Calculated properties

| compound | space group | system | method | remark | result |
|---|---|---|---|---|---|
| Os_1 on Rh(111) | - | - | r2SCAN+rVV10 | this method missed its lab check on barriers; functionals disagree on its spin; the slab's magnetism may be an artefact | surface migration energy by the hopping mechanism, easiest direction 0.232 eV |
| a-In-Ga-O (cation ratio In:Ga = 1:5) | - | In atom (bonded to 6 O; 2.84 Å from the defect) at interstitial H (charge +1; as a hydroxyl; nearest metals Ga at 2.3 Å, Ga at 2.5 Å, In at 2.8 Å, Ga at 2.8 Å and In at 3.3 Å) | LAK on r2SCAN geometries | such values missed their lab check, which had only other elements; a learned potential made the glass; includes a lasting rearrangement of the glass | ¹¹⁵In quadrupolar coupling constant C_Q 226 MHz |
| iridium monosilicide | Pnma | free-standing [001] nanowire (d = 0.86 nm), 26-atom Ir<sub>13</sub>Si<sub>13</sub> repeat unit | r²SCAN | not checked against measurements | excess energy with respect to bulk at 0 K 0.949 eV atom⁻¹; excess energy per unit nominal surface area at 0 K 2.32 J m-2 |
| 4H-SiC | P63mc | C on Si's site next to interstitial C, 4H polytype, charge +1, spin 1/2, on the quasi-cubic site of Si, about Cs symmetry, nucleus: C with 4 Si at 1.88 to 1.89 Å, 4.24 Å from the atom with the most spin, mean of 2 alike | DD-PBE0 on HSE06 geometries | - | A<sub>iso</sub>(¹³C) 10.5 MHz; axial component b of the carbon-13 hyperfine tensor (A∥ = a + 2b) 1.41 MHz; ∫(ρ↑ − ρ↓) dV over the atom's Voronoi cell 0.014 electrons |
| W(CH<sub>3</sub>)<sub>4</sub>Br···Al(CH<sub>3</sub>)<sub>2</sub>Br product complex formed by gas-phase ligand exchange between W(CH<sub>3</sub>)<sub>3</sub>Br<sub>2</sub> and Al(CH<sub>3</sub>)<sub>3</sub> | - | multiplicity: doublet | PW6B95-D3(BJ)//ωB97X-D3(BJ) | not checked against measurements; strong spin-orbit coupling is left out | relative enthalpy ΔH at 298 K (isolated reactants taken as zero) -84.1 kJ/mol |
| a-InGaZnO (In:Ga:Zn = 5:1:3) | - | O atom (bonded to 1 In and 3 Zn; 3.72 Å from the defect) at interstitial H (charge +1; as a hydroxyl; nearest metals Zn at 2.4 Å, Ga at 2.4 Å, In at 2.4 Å, In at 2.5 Å and Zn at 2.6 Å) | HSE06 on r2SCAN geometries | such values missed their lab check; a learned potential made the glass | C_Q (e²qQ/h) of ¹⁷O 2.47 MHz |
| monoclinic ZrO2 | P21/c | Cl on O's site, on the O site with 3 Zr neighbours at a mean 2.09 Å, net spin 0 μB at charge +3 and 1 μB at charge +2, in a metastable form at charge +2 | DD-r2SCAN | it has rearranged away from the named sites; the same atoms are lower as another defect; one charge is never the lowest (negative U) | ΔQ (+3/+2) 5.68 amu^½ Å; ΔR<sub>max</sub> between charge states +3 and +2 0.76 Å |
| bare W(110) | - | band of the umbrella of CH3 bonded to C (the higher in wavenumber of 2 such; one mode per cell) at the reacting site after the step Ru(dmbd)(CO)3 → Ru(dmbd)(CO)2* + CO* (dmbd = 2,3-dimethylbutadiene), 1.1 nm² cell | PBEsol | not checked against measurements; the product may have lower forms | IR intensity per cell with the field normal to the surface 0.1 km/mol |